3C-SiC, vanadium-for-silicon substitution | HSE06 (remark: further charges may be stable) | PL FWHM (300 K, hole capture, initial charge 0) 0.43 eV
Ba5Pt2O9 (space group P321), Y_Ba, 2d position, fractional coordinates 1/3, 2/3, 0.25 | r2SCAN with HSE06 band edges | acceptor ionization energy (0/−) 2.37 eV | acceptor level (0/−) below E_c 1.31 eV
MgBeSn2P4 (space group I-4), Sn_Mg | r2SCAN with HSE06 band edges (remark: further charges may be stable) | double donor level (2+/+) above E_v 1.48 eV | double donor level (2+/+) below E_c 0.40 eV | donor level (+/0) above E_v 1.68 eV | donor ionization energy (+/0) 0.20 eV
filled skutterudite BaRu4Sb12, (100) surface plane, 4 Sb termination above 4 Ru | r²SCAN | E_vac − E_F 4.62 eV